Hf$_2$TiNi$_4$Sb$_4$ (space group I$\bar{4}$2m) by DFT (r2SCAN) → energy above the convex hull 9 meV atom⁻¹, cohesive energy 4.85 eV/atom, volumetric mass density 8.81 g/cc, formation enthalpy with spin-orbit coupling -0.645 eV/atom